First-principles data

## Si2N2O in Cmc21, Hf migration by the interstitial mechanism, path: the lowest for long-range travel along one line, charge +2
HSE06 results
remark: the supercell may bias an open shell's anisotropy; not checked against measurements
biaxial strain sensitivity of the activation energy for migration, (001) plane, tension positive: -115 meV/%
strain sensitivity of the diffusion (migration) barrier, ∂E_m/∂ε, uniaxial stress along [100], tension positive: -22 meV/%

## reaction Ru(hfac)2(CO)2* → Ru(hfac)(CO)2* + hfac* on Ru(0001) precovered with 15.7 Zn per nm², 1.59 nm² cell, hfac: hexafluoroacetylacetonate
optB88-vdW//rev-vdW-DF2 results
remark: the same calculation in rev-vdW-DF2 missed its lab check on clean surfaces' barriers; DFT didn't follow the whole path
activation barrier relative to the adsorbed reactant: 0.97 eV
transition-state level on the energy profile, with the gas-phase reactant as zero: 0.31 eV

## near-surface N diffusion into the Al-terminated NiAl(100) slab, 1.5 N atoms/nm², from the lowest-energy site within 2.15 Å below the surface to the lowest-energy site at a depth of 2.15–4.3 Å
RPBE on rescaled rev-vdW-DF2 geometries results
remark: not checked against measurements; run without spin, though it may be magnetic
zero-point-exclusive overall barrier height: 0.94 eV

## SiH3SiH2 on the CH3-modified NbSi2(10-12) slab (silicon termination, initial CH3 surface density 7.8 per nm²), cell cross-section 1.53 nm^2
rev-vdW-DF2 results
remark: this method missed its lab check on clean surfaces; the surface itself rearranges; the layer rearranges into a higher form than its reference, and a lower one may exist; an adsorbed state may be short-lived; may include a further rebuilding of the surface; the clean surface was searched harder than the layer
adsorption energy difference from the bare surface (positive if weaker): 1.00 eV

## monoclinic (P21/c) ZrO2 with Ti on 12.5% of the cation sites, clamped to the polar phase's (001) plane at +2% biaxial strain, in its own lowest orientation, one quasi-random Zr28Ti4O64 cell
r²SCAN+rVV10 results
average length of bonds to Ti: 2.001 angstrom

## baddeleyite-type hafnium(IV) oxide, C_O-Sc_Hf complex, charge state +1, 3-fold coordinated O site, C1 symmetry
r²SCAN results
remark: the ground state's spin is unsure
length of the defect's C-O bond: 1.321 angstrom
total magnetic moment (spin contribution): 2 μB

## (-111) HfF4, reaction Hf(OCH3)2* + 2 F* → Hf vacancy + HfF2(OCH3)2(g) at a top Hf atom (originally bonded to 6 F), 1.78 nm^2 surface supercell
ωB97M-V//r²SCAN+rVV10 results
remark: not checked against measurements; a state may be metastable
desorption energy (E_des) of the etch product: 3.44 eV

## tetragonal iridium(IV) oxide (IrO2) in P4_2/mnm, Na diffusion via vacancies, Ir-site substitutional–vacancy pair, vacancy also on the Ir site
RPBE on r²SCAN geometries results
remark: not checked against measurements; a structure wasn't relaxed in its final electronic state; a saddle isn't fully relaxed; activation energies built on it missed their lab check
migration barrier E_m (∥ [1-10]): 3.55 eV
upper estimate of the hopping barrier for two-dimensional migration within the (1-10) plane: 3.88 eV
E_m (3D), upper bound: 4.20 eV
peak energy of the highest impurity–vacancy exchange step, measured from the most strongly bound impurity–vacancy pair: 1.51 eV

## OH-terminated α-cristobalite SiO2(101) with 4.9 single Si-OH groups per nm², band of the torsion of OH bonded to Hf (one mode per cell) at the reacting site before the step Hf-O-H* + Ti(OMe)4 → Hf-O-Ti(OMe)3* + MeOH (earlier: HfCl4 binds at O-H and loses Cl as HCl, then H2O replaces the grafted group's Cl with OH, releasing HCl (three times)), supercell cross-section 1.6 nm²
PBEsol results
remark: not checked against measurements; less sure, as it couples to atoms that were held; rough, from few k-points
sum of the two in-plane components of the infrared intensity per cell: 9.2 km/mol

## hydroxylated α-Al2O3(1-102), with 4.1 terminal OH and 4.1 bridging OH per nm², surface Al atom (bonded to 6 O; 1.7 Å below the adsorbate-free surface's top heavy atom) beside reacted HCl (split into Cl (on Al) and H (on O)), coverage 0.82 per nm²
PBEsol ΔSCF on r²SCAN+rVV10 geometries results
remark: its lab check passed, but had no case like this; its calibration, in a metal, may not carry over; other products may be lower
E_B(Al 2p3/2) (adsorbate-free surface E_vac = 0, calibrated to one experimental line): 78.92 eV

## (110) MgF2, ligand transfer F* + BCl3 → Cl* + BFCl2, which hands Cl to a top Mg atom (originally bonded to 5 F; already with 1 Cl in place of as many F), 1.58 nm^2 surface supercell
transition-state theory on r²SCAN+rVV10 results
remark: this method missed its lab check on barriers; a lower path may exist; the products lie above the transition state
log10 of the pseudo-first-order rate constant in s⁻¹ per free site, from the gas at 1 Torr and 250 °C: 0.8
log10 of the pseudo-first-order rate constant in s⁻¹ per free site, from the gas at 1 Torr and 350 °C: 0.9
log10 of the kinetic constant in s⁻¹ for the adsorbed molecule passing over the barrier at 150 °C: 0.5
log10 of the kinetic constant in s⁻¹ for the adsorbed molecule passing over the barrier at 250 °C: 3.0
log10 of the kinetic constant in s⁻¹ for the adsorbed molecule passing over the barrier at 350 °C: 4.6

## gas-phase abstraction Ru(cymene)(tmm) + F → Ru(cyclo[C(C(CH3)2)CHCHC(CH3)CHCH])(tmm) + HF, cymene: p-cymene, tmm: trimethylenemethane
ωB97X-D3(BJ) results
r(C–H) of the reacting bond in the first reactant: 1.10 angstrom
Mayer bond order in reactant 1 of the C–H bond involved in the reaction: 0.92
net charge on the Ru atom in reactant 1 by Hirshfeld partitioning: 0.34 e
Hirshfeld atomic charge of the carbon at the reaction centre in the first reactant: -0.03 e

## one He atom on free-standing graphene with a divacancy whose 4 rim atoms each carry one H, at the transition state for permeation
r²SCAN+rVV10 results
pore dilation, mean in-plane movement of the nearest C atoms away from the guest: 0.05 angstrom
greatest distance by which a membrane atom is displaced: 0.37 angstrom
strain energy of the sheet: 0.62 eV
net spin magnetisation: 0.00 μB

## Hf(CH3O)(MeCp)2(CH3)(NH3) adsorbed on Hf/N-terminated HfN(100)
rev-vdW-DF2 results
max. C-C bond length (adsorbate): 1.50 angstrom
longest Hf-H bond length in the adsorbate: 2.17 angstrom
longest C-H bond length in the adsorbate: 1.18 angstrom
intramolecular Hf–O bond length of the adsorbed species: 2.15 angstrom
intramolecular C–O bond length of the adsorbed species: 1.42 angstrom
intramolecular Hf–N bond length of the adsorbed species: 2.47 angstrom

## 4H-carborundum, Si-on-C antisite defect paired with a vanadium atom occupying a Si lattice site, 4H polytype, charge 0, spin 1/2, on the quasi-cubic site of C and the quasi-cubic site of Si, about C1 symmetry, nucleus: Si with 3 C at 1.88 to 1.89 Å and 1 Si at 2.19 Å, 3.77 Å from the atom with the most spin
DD-PBE0 on HSE06 geometries results
remark: the isotropic part lacks core polarization
isotropic hyperfine constant a(²⁹Si): -17.5 MHz
A_dip(²⁹Si) (A∥ = A_iso + 2A_dip): -1.58 MHz

## bare Al(111), surface Al atom (bonded to 9 Al, and to W of the adsorbate; level with the adsorbate-free surface's top heavy atom) beside intact adsorbed WF6, coverage 0.91 per nm²
r²SCAN ΔSCF on r²SCAN+rVV10 geometries results
remark: its lab check passed, but had no case like this; partly dissociated, with a bond stretched by over 18%; at best metastable, as a reacted form is lower
E_B(Al 2p3/2) (E_F = 0, calibrated to one experimental line): 72.27 eV
Al 2p3/2 BE shift from the substrate signal: -0.38 eV
initial-state part of BE(Al 2p3/2) − BE(substrate Al 2p3/2): -0.38 eV
final-state contribution to the Al 2p3/2 core-level shift relative to the substrate peak: 0.00 eV

## all-amorphous HfO2-on-Al2O3 stack, O atom (bonded to 1 Al at 1.80 Å and 2 Hf at 2.08 to 2.24 Å; 2.4 Å from the defect's centre; 0.8 Å into the amorphous HfO2 from the interface) at interstitial H (charge -1; 0.2 Å into the amorphous HfO2 from the interface) in a stack
PBEsol ΔSCF on HSE06 geometries results
remark: atoms' shifts narrowly missed their lab check; one small model of the interface; includes a wider rearrangement of the stack
O 1s XPS peak shift toward higher binding energy from the average position inside the amorphous HfO2 before the defect is introduced: 0.03 eV
initial-state contribution to the O 1s core-level shift relative to the mean line position inside defect-free amorphous HfO2: -0.23 eV
total minus initial-state O 1s BE shift, both measured from the mean line inside the amorphous HfO2 with the defect absent: 0.26 eV

## an O vacancy near the interface of HfO2 on Ga-terminated GaAs(001), 4.4 Å into the amorphous HfO2 from interface 2, the lower cation-terminated (001) face of GaAs against HfO2, at a site bonded to 3 Hf
r²SCAN results
remark: one site in one model; one charge is only metastable; a lower structure may be missing; the same calculation in HSE06 missed its lab check
ε(+2/+1) − E_VBM, GaAs: 1.27 eV

## interfacial In dangling bond backed by two P and one O, with F added, in Al2O3 on In-terminated InP(001), in the InP layer, 0.3 Å from its lower cation-terminated (001) boundary with Al2O3 (interface 2)
HSE06 results
remark: one site in one model; the defect moves or rebonds away from this site; the site was built around H, so may be tight; a lower structure may be missing; the passivant also bonds to other atoms; not checked against measurements
F dissociation energy to an interstitial site 9.1 Å into InP, E_F at E_V of InP (positive if bound): 0.85 eV
ΔE_b (positive if bound) with respect to F_i 9.1 Å deep in the InP, E_F at midgap(InP): 1.54 eV
binding energy (bound if positive) versus interstitial F at a depth of 9.1 Å in InP, Fermi energy at the CBM of InP: 1.54 eV

## BF3/hydroxylated bixbyite In2O3(111), bridging OH density 3.4 nm⁻², undissociated, 0.56 molecules/nm²
r²SCAN+rVV10 results
shortest bond from adsorbate F to surface In: 2.27 angstrom
shortest bond from adsorbate B to surface O: 1.46 angstrom
largest B-F bond length change, adsorbed minus free molecule: 0.177 angstrom

## amorphous In-Ga oxide (In:Ga = 1:2), O atom (bonded to 1 In and 2 Ga at 1.85 to 2.13 Å) (the 3rd highest in coupling of 3 such), defect-free, quenched sample 8
r²SCAN with semicore states results
remark: such values missed their lab check; a learned potential made the glass; the sign means little, as η is near 1
¹⁷O quadrupolar coupling constant C_Q: 4.67 MHz

## Rh(111) slab, initially bare, with N surface coverage of 16.1 atoms per square nanometre, reaction N(g) → N(surface), 0.75 nm^2 surface supercell
RPBE//r²SCAN+rVV10 results
remark: r2SCAN+rVV10 missed its lab check; a rebuilt layer, which a real surface needn't reach; r2SCAN+rVV10's magnetism here may be an artefact
cumulative average reaction energy up to this coverage, starting from zero: -4.14 eV

## monoclinic zirconium(IV) oxide in P2_1/c, N_O-Ta_Zr complex, charge -1, spin 1/2, on the O site with 4 Zr at a mean 2.21 Å, about C1 symmetry, nucleus: O with 3 Zr at 2.15 to 2.28 Å and 1 Ta at 2.26 Å, 2.26 Å from the atom with the most spin
HSE06 results
¹⁷O Fermi contact term: 0.47 MHz
anisotropic ¹⁷O hyperfine coupling constant b (A∥ = a + 2b): -3.14 MHz
eQV_zz/h at the ¹⁷O nucleus: 0.82 MHz
asymmetry parameter of the electric-field-gradient (EFG) tensor: 0.61
N↑ − N↓ in the atom's Voronoi cell: 0.029 electrons
atomic p spin population ρ_p (PAW sphere): 0.006 electrons

## amorphous gallium zinc oxide with an atomic Ga:Zn ratio of 1:2, Ga atom (neighbours O at 1.83, 1.86, 1.88 and 1.89 Å; nearest metal Ga at 2.71 Å; 2.32 Å from the defect) at an O vacancy holding one H (charge 0; as H on metal; the missing O was bonded to 3 Ga; nearest metals Ga at 1.7 Å, Ga at 1.9 Å, Ga at 2.3 Å, Zn at 3.4 Å and Zn at 3.7 Å)
LAK on r²SCAN geometries results
remark: not checked against measurements; a learned potential made the glass; it may ionize in a larger cell; the isotropic part lacks core polarization; this form is never the stable one in HSE06
isotropic component of the ⁶⁹Ga hyperfine coupling tensor: 95.0 MHz
⁶⁹Ga principal hyperfine coupling (smallest in magnitude): 89.0 MHz
gallium-69 principal hyperfine parameter A of intermediate magnitude: 91.0 MHz
⁶⁹Ga HFC tensor principal value of greatest magnitude: 104 MHz